{"compound": "AlHCl", "space_group": "I4/mmm, tetragonal", "method": "DFT (r2SCAN)", "remark": "without LO-TO splitting", "top optical phonon [cm⁻¹]": 4401}
{"compound": "AuAlF6", "space_group": "R-3", "method": "DFT (r2SCAN)", "density [g/cm³]": 5.809, "mean distance to the nearest neighbour [Å]": 1.849, "lattice constant a [Å]": 4.947, "lattice constant c [Å]": 13.68, "mean distance from the Au site to its 6 nearest neighbours [Å]": 2.121}
{"compound": "GaAl5PAs5", "space_group": "P3m1", "system": "+1.2% biaxial strain in the (0001) plane", "method": "GW (G0W0 from r2SCAN)", "calculated smallest direct gap [eV]": 2.191}
{"compound": "Na2Cd2F4BrCl", "space_group": "I4mm, tetragonal", "method": "DFT (r2SCAN)", "remark": "without LO-TO splitting", "top optical phonon [cm⁻¹]": 461}
{"compound": "Mn3AgAs", "space_group": "P-4m2, tetragonal", "method": "DFT (r2SCAN)", "calculated band gap [eV]": 0.00}
{"compound": "IrRu2", "space_group": "I4/mmm, tetragonal", "method": "optB88-vdW", "volume [Å³ per atom]": 14.1}
{"compound": "Sr6Se3TeS2", "space_group": "C2/m, monoclinic", "method": "DFT (PBEsol)", "remark": "without LO-TO splitting", "top optical phonon [cm⁻¹]": 204}
{"compound": "MgBeSe2", "space_group": "Pmc21, orthorhombic", "method": "DFT (r2SCAN)", "volume [Å³ per atom]": 21.5}
{"compound": "LaZrBi", "space_group": "P4/nmm, tetragonal", "method": "WC", "density of states within about 0.2 eV of the Fermi level [states/eV per atom]": 1.012}
{"compound": "RbNa4CuO2Se", "space_group": "P4/mmm", "method": "DFT (PBEsol)", "elastic Debye temperature [K]": 273.6}
{"compound": "Ti3SSe5", "space_group": "P3m1", "method": "optPBE-vdW", "density of states within about 0.2 eV of the Fermi level [states/eV per atom]": 0.308}
{"compound": "MgPb2SnS4", "space_group": "P2/m", "system": "+2.4% uniaxial strain along [100], other dimensions held", "method": "DFT (r2SCAN)", "mean distance to the nearest neighbour [Å]": 2.830, "shortest distance from Mg to its first shell of neighbours [Å]": 2.746, "longest distance from Mg to its first shell of neighbours [Å]": 2.782}
{"compound": "AgCuZnSiSe4", "space_group": "I-4", "method": "r2SCAN+D4", "energy of formation [eV per atom]": -0.45}
{"compound": "SrPtCuZn", "space_group": "R3m, rhombohedral", "system": "+1.6% uniaxial strain along [1-100]", "method": "hybrid DFT (HSE06)", "density of states within about 0.2 eV of the Fermi level [states/eV per atom]": 0.353, "mean Fermi velocity [10⁵ m/s]": 7.113, "energy relative to the unstrained cell [meV/atom]": 1.444, "uniaxial stress, positive in tension [GPa]": 1.313}
{"compound": "In3Al2P4N", "space_group": "Imm2, orthorhombic", "method": "DSH+SOC", "calculated band gap [eV]": 1.48}
{"compound": "PbNb2O6", "space_group": "C2/m, monoclinic", "method": "DFT (PBEsol)", "remark": "without LO-TO splitting", "top optical phonon [cm⁻¹]": 817}
{"compound": "Mo3W3Pt2", "space_group": "R32, rhombohedral", "method": "SevenNet-l3i5 (machine-learned potential)", "volume [Å³ per atom]": 15.9}
{"compound": "CdZn5STe3Se2", "space_group": "Cm, monoclinic", "method": "DFT (PBEsol)", "energy of formation [eV per atom]": -0.51}
{"compound": "CuIn4", "space_group": "Pm-3m, cubic", "method": "DFT (r2SCAN)", "volume [Å³ per atom]": 26.1}
{"compound": "Fe6CoNi3", "space_group": "Amm2", "method": "EAM (force field)", "bulk modulus [GPa]": 135}
{"compound": "ScYN2", "space_group": "Pmmn, orthorhombic", "method": "DFT (PBEsol)", "remark": "without LO-TO splitting", "top optical phonon [cm⁻¹]": 576}
{"compound": "TiTa5", "space_group": "P2/m, monoclinic", "method": "HSE12+SOC", "calculated band gap [eV]": 0.00}
{"compound": "ScRhCuMg", "space_group": "F-43m", "method": "hybrid DFT (HSE06)", "volume [Å³ per atom]": 16.1}
{"compound": "PtPd2", "space_group": "P-3m1, trigonal", "system": "+2% biaxial strain in the (0001) plane", "method": "HSE12s", "remark": "without LO-TO splitting", "top optical phonon [cm⁻¹]": 195}
{"compound": "AgSnGaF6", "space_group": "P312, trigonal", "method": "DFT (r2SCAN)", "lattice constant a [Å]": 5.696, "lattice constant c [Å]": 4.836, "density [g/cm³]": 5.015, "mean distance to the nearest neighbour [Å]": 2.019, "shortest distance from Sn to its first shell of neighbours [Å]": 2.421, "longest distance from Sn to its first shell of neighbours [Å]": 2.421}
{"compound": "ZrAuCu", "space_group": "I4mm, tetragonal", "method": "DFT (r2SCAN)", "resistivity times mean free path, ρλ (mean over directions) [10⁻¹⁶ Ω m²]": 33.40, "resistivity times mean free path, ρλ (in the basal plane) [10⁻¹⁶ Ω m²]": 26.67, "resistivity times mean free path, ρλ (along c) [10⁻¹⁶ Ω m²]": 67.43, "Poisson's ratio (Hill average)": 0.387}
{"compound": "Mg2ScPd2", "space_group": "C2/m, monoclinic", "system": "+1.6% uniaxial strain along [001]", "method": "DFT (r2SCAN)", "volume [Å³ per atom]": 17.6}
{"compound": "Lu3Bi2SbO6", "space_group": "C2/m, monoclinic", "method": "DFT (r2SCAN)", "highest zone-centre vibration of the computed cell [cm⁻¹]": 568.8, "energy of mixing from LuBiO2 and LuSbO2 in the R-3m structure [meV/atom]": 0.886}
{"compound": "Mg3Zn2S3Se2", "space_group": "R3m, rhombohedral", "system": "at 2 GPa", "method": "CAM-B3LYP", "calculated smallest direct gap [eV]": 5.941}
{"compound": "Th2N2Se", "space_group": "P-3m1, trigonal", "method": "mBEEF", "energy of formation [eV per atom]": -2.07}
{"compound": "LiK2BiF6", "space_group": "R-3, rhombohedral", "method": "hybrid DFT (HSE06)", "calculated band gap [eV]": 6.21}
{"compound": "FrCsAgTlCl6", "space_group": "F-43m, cubic", "method": "hybrid DFT (HSE06)", "calculated smallest direct gap [eV]": 0.776}